DFT results

Task: estimate the DFT (PBEsol) result for V2GeO (space group R3m).
Answer: calculated energy band gap 0.00 eV